At the DFT-PBEsol level, the Σ99 (557)[1-10] symmetric tilt grain boundary in rock-salt TiN (remark: not checked against measurements) shows a grain boundary formation energy of 2.440 J/m².